Computed values

crystal; space group; theory; remark; alloy formation enthalpy from the P2/m parent compounds Ni2AuAgPb4 and Ni2AuCuPb4 [meV atom⁻¹]
Ni4Au2CuAgPb8; C2/m; SOGGA; doubtful: it includes the strain energy of another functional's geometry; 2.019